With r2SCAN, we obtain for Li₆LaAs₃ in R3̄m, no. 166 a magnetic moment per atom of 0.0 Bohr magnetons per atom.
With r2SCAN, we obtain for Gd₃Nb₄O₃ in I4/mmm, no. 139 a volume of 16 A^3/atom.
Calculations on ZnIn₂SnO₆ in Pcca, no. 54 with r2SCAN+rVV10 yield a ΔH_f of -1.8 eV atom⁻¹.
With r2SCAN, we obtain for Lu₂MoO₅ in P1̄, no. 2 a density ρ of 8.80 g/cc, an energy above the lowest-energy combination of other phases of 6 meV per atom and an atomization energy per atom of 6.78 eV atom⁻¹.
With r2SCAN, we obtain for Mn in P4₁32, no. 213 a ΔH_f of 0.0 eV atom⁻¹. Experimentally, Mn (P4132) has a formation enthalpy of 2 kJ/mol (β, 298 K).
Calculations on the (111) surface of LaTiN2 in P4/nmm with PBEsol yield a work function φ of 2.8 eV.
With vdW-DF3-opt2, we obtain for beta-SnSe a ΔH_f of -0.5 eV atom⁻¹. When it is measured, the formation enthalpy is -94.5 kJ/mol (β, 298 K).
Calculations on Y₇Mg₂H₁₀ in I4/mmm, no. 139 with r2SCAN (remark: the crystal is unstable) yield a ΔE for H₂ release of 2.35 eV per molecule.
With r2SCAN+rVV10, we obtain for ZrO(NO₃)₂ in P2₁, no. 4 a magnetic moment per atom of 0.0 Bohr magnetons per atom.
Calculations on Cu₂BeO₃ in I4̄m2, no. 119 with HSE06 yield a magnetic moment per atom of 0.0 Bohr magnetons per atom.
With r2SCAN, we obtain for CsLiMgH4 in P63 a volume of 19 A^3/atom.
Calculations on Cu₂NiN₂F₄ in P2/m, no. 10 with r2SCAN+rVV10 yield a computed band-gap energy of 2.0 eV.